First-principles data

Q: What does a learned potential, on slabs that it relaxed and DFT didn't give for Sc4BiS2 (space group Pnma, orthorhombic)?
A: The mean surface energy of the equilibrium shape, from slabs that a learned potential relaxed and DFT didn't is 1.06 J/m², the share of the equilibrium shape on its main form of face, from slabs that a learned potential relaxed and DFT didn't is 29 %, the flatness of the equilibrium shape, from slabs that a learned potential relaxed and DFT didn't is 1.141, the elongation of the equilibrium shape, from slabs that a learned potential relaxed and DFT didn't is 1.04 and the sphericity of the equilibrium shape, from slabs that a learned potential relaxed and DFT didn't is 0.94.

Task: estimate the a learned potential, on slabs that it relaxed and DFT didn't result for Sc5Hf5Si6 (space group Amm2, orthorhombic).
Answer: mean surface energy of the equilibrium shape, from slabs that a learned potential relaxed and DFT didn't 2.04 J/m², share of the equilibrium shape on its main form of face, from slabs that a learned potential relaxed and DFT didn't 20 %, flatness of the equilibrium shape, from slabs that a learned potential relaxed and DFT didn't 1.202, elongation of the equilibrium shape, from slabs that a learned potential relaxed and DFT didn't 1.01 and sphericity of the equilibrium shape, from slabs that a learned potential relaxed and DFT didn't 0.96

Q: What does a learned potential, on slabs that it relaxed and DFT didn't give for VPt8 (space group I4/mmm, tetragonal) (face: (0 0 1))?
A: The mean surface energy of the equilibrium shape, from slabs that a learned potential relaxed and DFT didn't is 2.44 J/m², the share of the equilibrium shape on its main form of face, from slabs that a learned potential relaxed and DFT didn't is 56 %, the flatness of the equilibrium shape, from slabs that a learned potential relaxed and DFT didn't is 1, the elongation of the equilibrium shape, from slabs that a learned potential relaxed and DFT didn't is 1.08, the sphericity of the equilibrium shape, from slabs that a learned potential relaxed and DFT didn't is 0.94 and the share of the equilibrium shape on {001}, from slabs that a learned potential relaxed and DFT didn't is 3.3 %.

Q: What does a learned potential, on slabs that it relaxed and DFT didn't give for Zr3GeO8 (space group I-42m, tetragonal)?
A: The mean surface energy of the equilibrium shape, from slabs that a learned potential relaxed and DFT didn't is 1.77 J/m², the share of the equilibrium shape on its main form of face, from slabs that a learned potential relaxed and DFT didn't is 39 %, the flatness of the equilibrium shape, from slabs that a learned potential relaxed and DFT didn't is 1.1, the elongation of the equilibrium shape, from slabs that a learned potential relaxed and DFT didn't is 1 and the sphericity of the equilibrium shape, from slabs that a learned potential relaxed and DFT didn't is 0.96.